DFT results

[HSE06] V_Si defect in the near-interface region of SiO2-on-Si0.75Ge0.25(110) with Si0.75Ge0.25 pseudomorphically strained to Si, distance into Si0.75Ge0.25 from interface 2: 8.5 Å, first coordination shell of 1 Ge and 3 Si (remark: one site in one model; a nearby site is lower; a lower state of another sort isn't counted; this method missed its lab check; includes rebonding): E_T,vert(-1→-2) − E_V(Si0.75Ge0.25) = 1.06 eV, E_relax after vertical transition (-1 → -2) = 0.19 eV, E_T,vert(-2→-1) − E_V(Si0.75Ge0.25) = 0.48 eV, E_relax after vertical transition (-2 → -1) = 0.40 eV, offset ΔQ of the potential energy minima in the configuration coordinate diagram, -1/-2 = 6.4 amu^½ Å